gas-phase abstraction Ta((CH3)3CN)(N(CH3)2)3 + CH3 → Ta(CH3C(CH2)(CH3)N)(N(CH3)2)3 + CH4; PBE0-D3(BJ)//ωB97X-D3(BJ) (remark: the same calculation in ωB97M-V missed its lab check on transition metals' reaction enthalpies); reaction enthalpy at 298 K: -11.8 kJ/mol
gas-phase protolysis Ti(NH2)CpCl2 + NH3 → Ti(NH2)2CpCl + HCl; ωB97M-V//ωB97X-D3(BJ) (remark: this method missed its lab check on transition metals' reaction enthalpies); reaction enthalpy at 298 K: 89.6 kJ/mol; Gibbs energy of reaction at 100 °C and 1 bar: 86.4 kJ/mol; Gibbs energy of reaction at 200 °C and 1 bar: 85.5 kJ/mol; Gibbs energy of reaction at 300 °C and 1 bar: 84.3 kJ/mol; Gibbs energy of reaction at 400 °C and 1 bar: 83.0 kJ/mol